With transition-state theory on optB88-vdW//r2SCAN+rVV10, we obtain for the reaction Mo(CO)6 → Mo(CO)5* + CO* at a full inhibitor layer of hexafluoroacetylacetone (enol) (bound by Hhfac → C5HO2F6* + ½ H2; 2.6 per nm²), less one molecule per cell, on bare (110) face of molybdenum (1.54 nm² cell, gas at 10 Pa) (remark: not checked against measurements; from a constrained structure, not a true saddle; the top may be a constrained point on the way into the layer; with estimated vibrations) a log10 of the rate constant of the reverse reaction in s⁻¹ at 250 °C of -9.4 and a log10 of the probability of reaction per gas-surface collision at 250 °C of -1.7.